Simulation summary

HfSnGe2O8 [Cmm2], neutral H interstitial, 24-atom cell, from the pure elements by SevenNet-0+D3(BJ) (machine-learned potential) -> defect formation enthalpy ΔHf 0.45 eV
tetragonal thorium oxyselenide [P4/nmm] by DFT-r2SCAN (remark: doubtful) -> average ε∞ 7.527, orientationally averaged refractive index in the long-wavelength limit 2.744
β-nickel monoaluminide, Ge_Al, substitution level 1/16 by DFT-PBEsol -> substitution energy E_sub 0.88 eV
orthorhombic lanthanum dititanate [Cmc21], vanadium at the Ti position (site 2 of 2), substitution level 1/8 by DFT-PBEsol -> substitution energy E_sub 2.21 eV